DFT results

1. monoclinic GaCrSe3 [#11], 2D sheet, 1 layer: HSE06 ionization potential 5.96 eV
2. Al2SrTe4, thin film exposing the (100) face, about 12 Å thick (on the ordered crystal's own axes): TASK ionization potential 5.86 eV
3. CrRaS2, thin film exposing the (001) face, about 9 Å thick (on the ordered crystal's own axes), with Se for the outermost S: HSE06 ionization potential 4.00 eV
4. monoclinic Ta2SrO6 [#12], (010) face, 7.7 Å film: HSE06 ionization potential 7.41 eV
5. tetragonal InScSr [#129], (100) face, 12.3 Å film: LDA ionization potential 2.72 eV
6. monoclinic BiAgSrSe3 [#11], (010) face, 6.3 Å film: rev-vdW-DF2 ionization potential 4.95 eV
7. GeP, point defect As_P in a sheet, 1 in 18: TASK (remark: doubtful) ionization potential 5.84 eV
8. BeP2 [P41212], (001) surface, 17.0 Å film: MGGAC ionization potential 5.90 eV
9. hexagonal PdLaAs [#194], (11-20) face, 4.4 Å film: HSE06 (remark: doubtful: this k-mesh is coarse for a metal) ionization potential 4.29 eV
10. lautite (CuAsS) [Pnma], (110) surface, 5.3 Å film: r2SCAN ionization potential 5.46 eV
11. monoclinic Al2Cs2P2S [#12], (010) face, 5.9 Å film: TASK ionization potential 3.66 eV
12. rhombohedral AgCl [#160], (11-20) face, 8.4 Å film: HSE06 ionization potential 7.55 eV [observed: AgCl (Fm-3m): ionisation energy 7.55 eV (UPS)]
13. orthorhombic Au2TlRbI4 [#23], (010) face, 12.8 Å film: LDA ionization potential 6.02 eV
14. rhombohedral AuRbCsCl [#160], (11-20) face, 9.6 Å film: r²SCAN+D3(BJ) ionization potential 4.64 eV
15. monoclinic ordered LiTe0.5S1.5 [#14], (001) face, 11.5 Å film: sX-LDA ionization potential 5.99 eV
16. tetragonal SrHN [#107], (110) face, 10.6 Å film: PBEsol ionization potential 2.40 eV
17. orthorhombic Al3Ga2P3Sb2 [#44], (010) face, 10.1 Å film: HSEsol ionization potential 5.15 eV
18. tetragonal CdLi2SiS4 [#82], (100) face, 14.0 Å film: r²SCAN+D4 ionization potential 5.92 eV
19. trigonal Pt2SnSe6 [#162], 2D sheet, 1 layer: r²SCAN+D3(BJ) ionization potential 6.12 eV
20. monoclinic SnPdSe4 [#10], 2D sheet, 1 layer: r²SCAN+D3(BJ) ionization potential 5.90 eV
21. rhombohedral BiCuSeTe [#166], 2D sheet, 1 layer: r²SCAN+D3(BJ) ionization potential 5.11 eV
22. cubic SnO2 [#227], (001) face, 4.5 Å film: HSE06@PBE ionization potential 7.60 eV [observed: SnO2 (P42/mnm): ionisation energy 8.6 eV]
23. Ca2FeReO6 [P21/c], (010) surface, 5.5 Å film: HSE06 ionization potential 5.77 eV
24. monoclinic SnGeBi4Se8 [#8], 2D sheet, 1 layer: r²SCAN+D3(BJ) (remark: doubtful) ionization potential 5.79 eV